crystal; space group; theory; result
InGa5P6; P3m1; GFN1-xTB (tight binding); "stiffness matrix element C44 30.35 GPa; ν (Hill average) 0.276; Vickers hardness (empirical model) 5.653 GPa; polycrystalline longitudinal sound velocity 5.550 km s⁻¹; transverse sound velocity v_t of the polycrystalline aggregate 3.089 km s⁻¹; Θ_D (elastic) 360.7 K"
AgIn2AsSe2; I-4m2; PET-OMAD-S (machine-learned potential); "stiffness matrix element C44 24.21 GPa; ν (Hill average) 0.350; polycrystalline longitudinal sound velocity 3.618 km s⁻¹; transverse sound velocity v_t of the polycrystalline aggregate 1.738 km s⁻¹; Θ_D (elastic) 192.4 K"
K2Cu2SeTe; P-6m2; PET-MAD-S 1.6 (machine-learned potential); "stiffness matrix element C44 16.38 GPa; ν (Hill average) 0.238; polycrystalline longitudinal sound velocity 3.880 km s⁻¹; transverse sound velocity v_t of the polycrystalline aggregate 2.275 km s⁻¹; Θ_D (elastic) 251.9 K"
NbSi4C5; P3m1; PET-OMat-S (machine-learned potential); "stiffness matrix element C44 59.87 GPa; ν (Hill average) 0.271; polycrystalline longitudinal sound velocity 9.322 km s⁻¹; transverse sound velocity v_t of the polycrystalline aggregate 5.225 km s⁻¹; Θ_D (elastic) 772.3 K"
Pb4Sb2O; I4/mmm; DFT-PBEsol; "stiffness matrix element C44 10.20 GPa; ν (Hill average) 0.336; polycrystalline longitudinal sound velocity 2.973 km s⁻¹; transverse sound velocity v_t of the polycrystalline aggregate 1.476 km s⁻¹; Θ_D (elastic) 163.2 K"
Ga3Al2PSb4; R3m; PET-OMAD-S (machine-learned potential); "stiffness matrix element C44 24.81 GPa; ν (Hill average) 0.275; Vickers hardness (empirical model) 4.237 GPa; polycrystalline longitudinal sound velocity 4.337 km s⁻¹; transverse sound velocity v_t of the polycrystalline aggregate 2.417 km s⁻¹; Θ_D (elastic) 267.1 K"
ZrTi4NbN6; P3m1; PET-OMAD-S (machine-learned potential); "stiffness matrix element C44 188.6 GPa; ν (Hill average) 0.264; polycrystalline longitudinal sound velocity 8.437 km s⁻¹; transverse sound velocity v_t of the polycrystalline aggregate 4.779 km s⁻¹; Θ_D (elastic) 736.9 K"
SrPt2Cd3; P6/mmm; SevenNet-l3i5 (machine-learned potential); "stiffness matrix element C44 32.10 GPa; ν (Hill average) 0.353; polycrystalline longitudinal sound velocity 3.439 km s⁻¹; transverse sound velocity v_t of the polycrystalline aggregate 1.637 km s⁻¹; Θ_D (elastic) 192.9 K"